Simulation summary

We ran DFT (PBEsol) on a neutral Te-on-S antisite in Ga2S2Te in I41md (30-atom cell) and found that its computed widest gap near the Fermi level is 1.627 eV and its computed gap between filled and empty levels is 1.627 eV.